At the r2SCAN+SOC level, SrMgAg$_{2}$Si$_{2}$ in P$\bar{3}$m1 shows a density of electronic states g(E) within roughly 0.2 eV on either side of the Fermi level of 0.394 states/eV per atom. At the DFT-HSE06 level, Hg$_{5}$STe$_{4}$ in R3m shows a density of electronic states g(E) within roughly 0.2 eV on either side of the Fermi level of 0.039 states/eV per atom. At the LAK level, TaNiSi in F$\bar{4}$3m (under an applied pressure of 15 GPa) shows a density of electronic states g(E) within roughly 0.2 eV on either side of the Fermi level of 0.621 states/eV per atom and a Fermi velocity averaged over the Fermi surface of 4.276 10⁵ m/s. According to AM05, YCu3Ge in P4mm (on the lattice of YPt3Ge) has a density of electronic states g(E) within roughly 0.2 eV on either side of the Fermi level of 0.625 states/eV per atom. According to DFT-PBEsol, SrMgAg$_{5}$ in I$\bar{4}$m2 has a density of electronic states g(E) within roughly 0.2 eV on either side of the Fermi level of 0.395 states/eV per atom, a VRH shear modulus G of 25.60 GPa, an E$_{Hill}$ of 68.63 GPa, an elastic constant C$_{11}$ of 104.1 GPa, an elastic constant C$_{12}$ of 67.50 GPa and an elastic constant C$_{13}$ of 43.10 GPa. According to rVV10, 1T-PtSe2 in P-3m1 has a density of electronic states g(E) within roughly 0.2 eV on either side of the Fermi level of 0.265 states/eV per atom and a Fermi velocity averaged over the Fermi surface of 3.934 10⁵ m/s. According to DFT-HSE06, TiPdP in P$\bar{6}$2m has a density of electronic states g(E) within roughly 0.2 eV on either side of the Fermi level of 0.487 states/eV per atom. At the DFT-r2SCAN level, Be$_{2}$Ta in P6/mmm shows a density of electronic states g(E) within roughly 0.2 eV on either side of the Fermi level of 0.293 states/eV per atom, a Fermi velocity averaged over the Fermi surface of 5.891 10⁵ m/s, a ħω_p (directional average) of 5.088 eV, an intraband plasma frequency ω$_{p}$ (E ∥ ab) of 3.708 eV, a free-carrier plasma energy in the c direction of 7.083 eV and a ρ$_{0λ}$ averaged over transport directions of 12.05 10⁻¹⁶ Ω m². At the DFT (LDA) level, trinickel aluminide in Fm$\bar{3}$m shows a density of electronic states g(E) within roughly 0.2 eV on either side of the Fermi level of 0.664 states/eV per atom and a Fermi velocity averaged over the Fermi surface of 3.206 10⁵ m/s. According to optB88-vdW, Ga5N2As3 in R3m has a density of electronic states g(E) within roughly 0.2 eV on either side of the Fermi level of 0.123 states/eV per atom. At the DFT (LDA) level, BaCu2 in P6/mmm shows a density of electronic states g(E) within roughly 0.2 eV on either side of the Fermi level of 0.414 states/eV per atom and a Fermi velocity averaged over the Fermi surface of 5.407 10⁵ m/s. According to optB86b-vdW, SrZnInAl$_{2}$ in Imm2 (cell parameters taken from SrZnInGa$_{2}$) has a density of electronic states g(E) within roughly 0.2 eV on either side of the Fermi level of 0.280 states/eV per atom.